* cubic gallium(III) arsenide (GaAs) (F4̄3m), pure shear stress on the (111) plane in the [112̄] direction: DFT (r2SCAN) length of the most stretched Ga–As bond at 0% shear strain 2.455 Å, length of the most stretched Ga–As bond at 1.4% shear strain 2.455 Å, length of the most stretched Ga–As bond at 3.5% shear strain 2.457 Å, length of the most stretched Ga–As bond at 7% shear strain 2.460 Å, length of the most stretched Ga–As bond at 10.5% shear strain 2.466 Å, length of the most stretched Ga–As bond at 14% shear strain 2.474 Å